When Pd_C in 3C-SiC (q = +2) is calculated with r2SCAN, the on-site force constant of Pd (in any direction) is 18.1 eV/Å².